First-principles data

AuSnYb in Imm2 by r2SCAN => colour CIELAB (L*) 79, colour CIELAB (a*) -2, colour CIELAB (b*) -1, colour CIELAB (C*) 3
CrIr2Mn in P4/mmm by r2SCAN => colour CIELAB (L*) 83, colour CIELAB (a*) -1, colour CIELAB (b*) -4, colour CIELAB (C*) 4
AlMg4Sr in Pmma by r2SCAN => colour CIELAB (L*) 89, colour CIELAB (a*) -1, colour CIELAB (b*) -2, colour CIELAB (C*) 2
As3CuHfLa in P2_1/m by r2SCAN => colour CIELAB (L*) 69, colour CIELAB (a*) 4, colour CIELAB (b*) 0.00, colour CIELAB (C*) 4
PdSc4Zr in P4/mmm by r2SCAN => colour CIELAB (L*) 76, colour CIELAB (a*) 3, colour CIELAB (b*) 6, colour CIELAB (C*) 7
La2Pt6Si in C2/m by r2SCAN => colour CIELAB (L*) 79, colour CIELAB (a*) 2, colour CIELAB (b*) 6, colour CIELAB (C*) 6
LaTiTaGe2 in I-4m2 by r2SCAN => colour CIELAB (L*) 74, colour CIELAB (a*) 0.00, colour CIELAB (b*) 3, colour CIELAB (C*) 3
Ca3Cu6Al2 in Im-3m by r2SCAN => colour CIELAB (L*) 82, colour CIELAB (a*) 2, colour CIELAB (b*) 12, colour CIELAB (C*) 13
Y3Ir4Sn4 in Immm by r2SCAN => colour CIELAB (L*) 72, colour CIELAB (a*) 0.00, colour CIELAB (b*) 7, colour CIELAB (C*) 7
HfSb2 in P4/nmm by r2SCAN => colour CIELAB (L*) 80, colour CIELAB (a*) -1, colour CIELAB (b*) 5, colour CIELAB (C*) 5
IrRh2Y3 in P4/mmm by r2SCAN => colour CIELAB (L*) 75, colour CIELAB (a*) 6, colour CIELAB (b*) 20, colour CIELAB (C*) 21
BiHf in P2_13 by r2SCAN => colour CIELAB (L*) 75, colour CIELAB (a*) 0.00, colour CIELAB (b*) -1, colour CIELAB (C*) 1
AsNb5Si2 in I4/mcm by r2SCAN => colour CIELAB (L*) 76, colour CIELAB (a*) 1, colour CIELAB (b*) 3, colour CIELAB (C*) 3
Ni6IrZn in P4/mmm by r2SCAN => colour CIELAB (L*) 86, colour CIELAB (a*) 0.00, colour CIELAB (b*) 4, colour CIELAB (C*) 4
Sc4MgIr2Ga in R-3m by r2SCAN => colour CIELAB (L*) 68, colour CIELAB (a*) 5, colour CIELAB (b*) -1, colour CIELAB (C*) 5
NiRh2Si2Y in Imma by r2SCAN => colour CIELAB (L*) 75, colour CIELAB (a*) 2, colour CIELAB (b*) 6, colour CIELAB (C*) 6
AgSb in C2/m by r2SCAN => colour CIELAB (L*) 77, colour CIELAB (a*) -1, colour CIELAB (b*) -4, colour CIELAB (C*) 4
Al2Si3Sr3 in Cmcm by r2SCAN => colour CIELAB (L*) 71, colour CIELAB (a*) -2, colour CIELAB (b*) 0.00, colour CIELAB (C*) 2
FeMoV2 in P4/mmm by r2SCAN => colour CIELAB (L*) 82, colour CIELAB (a*) -2, colour CIELAB (b*) 1, colour CIELAB (C*) 2
Ta5NbRu6 in Immm by r2SCAN => colour CIELAB (L*) 80, colour CIELAB (a*) 1, colour CIELAB (b*) -2, colour CIELAB (C*) 2
Nb2RhTe6 in C2/m by r²SCAN+rVV10 => colour CIELAB (L*) 69, colour CIELAB (a*) 1, colour CIELAB (b*) -2, colour CIELAB (C*) 2
Ni2RuW in P4/mmm by r2SCAN => colour CIELAB (L*) 84, colour CIELAB (a*) 2, colour CIELAB (b*) 3, colour CIELAB (C*) 4
In5Te in Cmmm by r2SCAN => colour CIELAB (L*) 88, colour CIELAB (a*) 1, colour CIELAB (b*) 0.00, colour CIELAB (C*) 1
Cu2O in Imma by r2SCAN => colour CIELAB (L*) 63, colour CIELAB (a*) -1, colour CIELAB (b*) -6, colour CIELAB (C*) 6